formula	symmetry	case	functional	remark	ΔEf [eV]
Tl2PbHfSe4	C2/c	neutral Pb-on-Tl antisite, 32-atom cell, from the pure elements	MS0	doubtful: it includes the strain energy of another functional's geometry	1.2